Calculated properties

aqueous Ga–P oxidation reaction between H2O2 and the Ga(OH)2(H2O)–PH2 molecular cluster model of GaP, with 6 extra water molecules treated explicitly, 1 mol L⁻¹ etchant, oxidation via a multistep mechanism / ωB97M-V/C-PCM//B3LYP-D4 (remark: this method missed its lab check; includes the metal's uptake of water; the metal may hold too few waters) / free energy of the pre-reaction complex with respect to the isolated reactants at 25 °C: -15.0 kJ mol⁻¹ / relative Gibbs energy of TS1 (Ga-O formation, 25 °C, separated reactants taken as zero): 45.3 kJ mol⁻¹ / relative Gibbs energy of intermediate 1 (bond intact, new group other than H2O on the metal center, 25 °C, separated reactants = 0): -15.8 kJ mol⁻¹ / G_rel of the 2nd TS (H transfer, 25 °C, reference: reactants at infinite separation): 57.7 kJ mol⁻¹ / free energy of intermediate 2, with the bond unbroken and a new non-aqua ligand on the metal centre, relative to the isolated reactants at 25 °C: -0.9 kJ mol⁻¹ / relative Gibbs energy of the post-reaction complex (25 °C, separated reactants as zero): -365.3 kJ mol⁻¹
interstitial B at the coincidence interface of Si-terminated CoSi2(111) with β-Si3N4(0001), solute coverage 1 atom per 0.49 nm², 4:1 coincidence cell, 0° rotation, Si3N4 strained -1.2% and -1.2% / PBEsol (remark: the same calculation in r2SCAN missed its lab check; an idealized interface, with no sites tried inside the Si3N4; it's nearly two separate defects in one place; depends on the coverage, as the cell is narrow; the fracture surfaces are metastable) / Rice-Wang change in cleavage work per impurity atom (negative when embrittling), impurity left on the CoSi2 side of the cleaved interface: -0.15 eV
one adsorbed Al atom on an Pd(100) substrate / PBEsol / nearest-neighbor Pd distance at the saddle point of the minimum-barrier hop: 2.30 angstrom / perpendicular height at the transition state for the most favourable hop, referenced to the clean surface's highest atom: 1.77 angstrom / atoms-in-molecules (AIM) charge at the saddle point of the minimum-barrier hop: 1.15 e / magnitude of the adatom's Hirshfeld magnetic moment (spin only) at the easiest hop's transition state: 0.00 Bohr magnetons
uncovered (111) face of rhodium, band of the rock of CH3 bonded to Al (mixed with the Al-C stretch of CH3 bonded to Al; 2 modes per cell) at the reacting site before the step Cl* + AlMe2* → AlMe2Cl (earlier: AlMe2Cl monomer dissociates at its bond to Cl), in-plane cell area of 1.0 nm² / rev-vdW-DF2 (remark: such values missed their lab check in r2SCAN+rVV10) / mean harmonic wavenumber weighted by IR intensity: 639 1/cm
a-InGaZnO (In:Ga:Zn = 5:1:6), Ga atom (bonded to 4 O at 1.82 to 1.89 Å), quenched, defect-free, sample ID 7 / LAK on r2SCAN geometries (remark: such values missed their lab check; a learned potential made the glass; the sign means little, as η is near 1) / C_Q(⁷¹Ga): -14.0 MHz
HfSiO4 [I41/amd], Si on Hf's site next to Si on Hf's site, charge +1, spin 1/2, about C1 symmetry, nucleus: Hf with 8 O at 2.07 to 2.30 Å, 4.23 Å from the atom with the most spin / r2SCAN on HSE06 geometries / spin-up minus spin-down electron count in the atom's Voronoi cell: 0.000 electrons
a-InGaZnO (In:Ga:Zn = 3:1:2), O atom (bonded to 1 In, 1 Ga and 1 Zn; to 1 In, 1 Ga and 2 Zn without the defect; 4.00 Å from the defect) at interstitial H (charge -1; as a hydroxyl; nearest metals Ga at 2.3 Å, Zn at 2.5 Å, In at 2.6 Å, In at 2.8 Å and Zn at 2.8 Å) / HSE06 on r2SCAN geometries (remark: such values missed their lab check; a learned potential made the glass; it may ionize in a larger cell; metals trap two of the electrons, and in HSE06 such forms are almost never as stable as charge +1) / ¹⁷O quadrupolar coupling constant C_Q: 4.92 MHz
ZnO [P63mc], wurtzite structure, in uniaxial strain normal to (10-10), lateral lattice held / PBEsol / true stress at 16.4% elongation: 24.7 GPa / true stress at 18% elongation: 24.0 GPa / true stress at 21% elongation: 10.4 GPa
Ge–O bond cleavage in Ge(OGeH3)2(OH)-OGeH3 (a cluster model of GeO2) by H3PO4 in aqueous solution, 1 M etchant, 3 more waters treated explicitly, associative channel / ωB97M-V/C-PCM//B3LYP-D4 (remark: this method missed its lab check) / free energy of the pre-reaction complex with respect to the isolated reactants at 25 °C: 5.8 kJ mol⁻¹ / relative Gibbs energy of TS1 (Ge-O formation, 25 °C, separated reactants taken as zero): 14.1 kJ mol⁻¹ / Gibbs free energy at 25 °C of adduct intermediate Int1 referenced to the infinitely separated reactants: 5.0 kJ mol⁻¹ / Gibbs energy ΔG at 25 °C of transition state 2 (2 hydrogen transfers) referenced to infinitely separated reactants: 45.6 kJ mol⁻¹ / Gibbs free energy change from the separated reactants to the second intermediate, an adduct, at 25 °C: 16.8 kJ mol⁻¹ / G_rel of the 3rd TS (Ge-O bond-breaking step, T = 25 °C, zero at isolated reactants): 28.8 kJ mol⁻¹
one Se atom on free-standing pristine monolayer 1H-MoS2, where it lands / HSE06-D3(BJ) on r2SCAN+rVV10 geometries / calculated Γ–Γ electronic gap with 81 membrane atoms per supercell: 2.05 eV
reaction Co(iPr-dad)2* → Co(iPr-dad)* + iPr-dad* on Si-terminated CoSi2(111) precovered with 16.1 Si per nm², 1.49 nm² cell, iPr-dad: 1,4-diisopropyl-1,4-diazabutadiene / harmonic transition-state theory on RPBE//rev-vdW-DF2 (remark: the surface itself rearranges; only an estimate, as no saddle converged; may be too fast, as any rise to the separated fragments isn't counted; the reactant is unbound in this method, so this means little) / log10 k_fwd (s⁻¹) at 200 °C: -9.0 / log10 k_fwd (s⁻¹) at 300 °C: -5.3 / log10 k_fwd (s⁻¹) at 400 °C: -2.6
a-Al2SiO5, reaction Si-O + HCl → Si-Cl + H-O of one molecule with one Si-O bond, at one 1.61 Å bond selected for low product energy, attacked Si coordinated by 4 O, leaving O by 1 Si and 1 Al, Si–O–Al angle 113° / r2SCAN+rVV10 (remark: a learned potential made the glass; other bonds change too; the molecule splits at another bond first) / zero-point energy correction to the reaction energy (relative to the free gas and the empty glass): 0.14 eV
(001) facet of monoclinic ZrO2 hydroxylated to 7.5 bridging OH sites per nm², band of the O-H stretch of OH bonded to Hf and two Zr (one mode per cell) at the reacting site after the step O-H* + HfCl4 → O-HfCl3* + HCl, in-plane cell area of 1.1 nm² / r2SCAN+rVV10 (remark: such values missed their lab check in r2SCAN+rVV10; the product may have lower forms) / ω_harm: 3749 1/cm / anharmonicity-corrected wavenumber (Morse model): 3560 1/cm / harmonic frequency ω of the deuterated analog (D for H): 2728 1/cm
HfO2/Si(001), Hf atom (bonded to 6 O at 1.98 to 2.21 Å; 2.1 Å from the defect's centre; 6.8 Å into the amorphous HfO2 from the interface) at an O vacancy (charge +2; 6.6 Å into the amorphous HfO2 from the interface) in a stack / r2SCAN ΔSCF on HSE06 geometries (remark: atoms' shifts narrowly missed their lab check; one small model of the interface; a final state kept from drawing electrons into an empty level; the frozen core made Hf's shifts 21% too large in test molecules) / Hf 4f core-level shift (CLS) referenced to the same atom in the defect-free cell: 0.67 eV
In-Ga-O in the amorphous phase (In:Ga at. ratio 2:1), H atom (neighbours Ga at 1.61 Å (which has 3 O), In at 2.09 Å (5 O); nearest O at 2.52 and 2.66 Å) at an O vacancy holding one H (charge +1; as H on metal; the missing O was bonded to 2 In and 1 Ga; nearest metals Ga at 1.9 Å, In at 2.3 Å, In at 2.6 Å, In at 3.2 Å and In at 3.4 Å) / HSE06 on r2SCAN geometries (remark: such values missed their lab check, which had only other elements; a learned potential made the glass) / ²H C_Q: 0.073 MHz / EFG asymmetry parameter η: 0.24
interstitial H in amorphous In-Ga-Sn-Zn oxide (In:Ga:Sn:Zn = 2:1:1:2), 145-atom sample no. 6 / HSE06 + transition-state theory with r2SCAN prefactors (remark: a learned potential made the glass; the activation energy is too high, to judge by measurements on In-Ga-Zn oxides) / log10 of the defect diffusivity in cm²/s, charge +1, 100 °C: -22.2 / log10 of the defect diffusivity in cm²/s, charge +1, 200 °C: -17.5 / log10 of the defect diffusivity in cm²/s, charge +1, 300 °C: -14.4 / log10 of the defect diffusivity in cm²/s, charge +1, 400 °C: -12.3
diamond-cubic germanium [Fd-3m], Ga–vacancy pair (GaGe–VGe), at the measured lattice, charge 0, spin 1/2, about Cs symmetry, nucleus: Ge with 4 Ge at 2.45 to 2.48 Å, 2.48 Å from the atom with the most spin, mean of 2 alike / HSE06 (remark: sensitive to the k-mesh; rough, as it's sensitive to the k-mesh; the isotropic part lacks core polarization) / ⁷³Ge principal hyperfine coupling constant of smallest magnitude: -5.65 MHz / ⁷³Ge principal hyperfine coupling constant of intermediate magnitude: -6.51 MHz / germanium-73 hyperfine interaction along the principal axis of strongest coupling: -13.5 MHz
a-InGaZnO (In:Ga:Zn = 1:3:2), Ga atom (bonded to 4 O; 3.83 Å from the defect) at an O vacancy (charge 0; the missing O was bonded to 1 In and 2 Zn; nearest metals Zn at 1.8 Å, In at 1.8 Å, Zn at 1.8 Å, In at 3.4 Å and In at 3.4 Å) / r2SCAN (remark: such values missed their lab check; a learned potential made the glass) / C_Q(⁷¹Ga): 10.0 MHz / EFG asymmetry parameter η: 0.42
the aqueous cleavage of the Ga-O bond of GaF2(H2O)-OGa(OH)2(H2O) (a cluster model of Ga2O3) by F⁻, 3 further explicit waters, etchant at 1 mol/L, a path on which the metal first binds the new group / LC-ωPBE-D3(BJ)/SMD//B3LYP-D4 (remark: this method missed its lab check; includes the metal's uptake of water; the metal may hold too few waters; forms with a further bridge, which can be much lower, were left out) / free energy of the pre-reaction complex with respect to the isolated reactants at 25 °C: -12.2 kJ mol⁻¹ / ΔG of the intermediate vs. separated reactants (bond intact, new ligand other than H2O on the metal, 25 °C): -23.6 kJ mol⁻¹ / relative Gibbs energy of the post-reaction complex (25 °C, separated reactants as zero): -17.2 kJ mol⁻¹
amorphous GeSe2, one HF molecule, at one cell's bottleneck, in a ring of 13 Ge and 13 Se atoms, centred 2.9 Å from the nearest atom of the undisturbed glass, closest contact H to Se 2.40 Å / r2SCAN+rVV10 (remark: a learned potential made the glass) / hop distance over the barrier: 2.9 angstrom / largest net host-atom displacement for the hop across the barrier: 0.1 angstrom / ΔE‡ for that one hop from the shallower to the deeper site (coarser settings): 0.07 eV / single-jump Ea from the more stable side (coarser settings): 0.11 eV
an O vacancy near the interface of Al2O3 on Al0.25Ga0.75N(0001), 3.1 Å into the amorphous Al2O3 from interface 1, the Ga face, (0001), of Al0.25Ga0.75N against Al2O3, at a site bonded to 3 Al, Fermi level at the VBM of Al0.25Ga0.75N, against O2 molecules / HSE06 (remark: one site in one model; not converged with the cell's size; a lower structure may be missing; not checked against measurements) / formation energy for a defect charge of +2: 0.40 eV
*SiN(C(CH3)(NCH3))(CH3) dissociation to *Me-amd + *Si on Co(0001), Me-amd: N,N'-dimethylacetamidinate / rev-vdW-DF2 / d(N–Si) at the transition state for the bond being cleaved: 2.63 angstrom / TS imaginary mode frequency with a frozen slab (absolute value): 107 1/cm / Bader charge on the adsorbate in the transition state (net): -0.07 e / change in forward activation energy on including zero-point energy: -0.05 eV
In-Zn-O in the amorphous phase (In:Zn at. ratio 1:5), O atom (bonded to 1 In and 3 Zn; to 2 In and 2 Zn without the defect; 3.63 Å from the defect) at interstitial H (charge -1; as H on metal; nearest metals Zn at 1.7 Å, In at 1.9 Å, Zn at 2.7 Å, Zn at 2.8 Å and Zn at 3.0 Å) / r2SCAN (remark: such values missed their lab check; a learned potential made the glass; usually not the lowest form at this charge; includes a lasting rearrangement of the glass) / ¹⁷O quadrupolar coupling constant C_Q: 2.21 MHz / EFG asymmetry parameter η: 0.52
thermal atomic layer deposition of iridium on the Ir(211) surface from Ir(EtCp)(chd) followed by H2, doses: 10 Pa for 2 s then 100 Pa for 10 s, with 5 s purges, chd: 1,3-cyclohexadiene / a mean-field microkinetic model on r2SCAN+rVV10//rev-vdW-DF2 (worse than guessing on published processes) (remark: this model missed its lab check; every site acts as a step edge in the model; the precursor already loosens a ligand as it lands; the model has no sink for the precursor's carbon, so any that stays limits growth; no growth of Ir; that may be false, as this functional puts deposition too far uphill; a gap in growth may be false, as a full layer can jam in the model) / net Ir atom uptake per ALD cycle at 100 °C: 0.018 atoms/nm² / net Ir atom uptake per ALD cycle at 200 °C: 0.018 atoms/nm² / net Ir atom uptake per ALD cycle at 300 °C: 0.032 atoms/nm² / net Ir atom uptake per ALD cycle at 400 °C: 0.13 atoms/nm²